Bi2SSeI2, two-dimensional (2D) nanosheet | HSE06 (remark: doubtful) | valence band maximum below the vacuum level: 6.61 eV
PtS2 (R-3m), sheet, 2 layers | LDA | valence band maximum below the vacuum level: 6.15 eV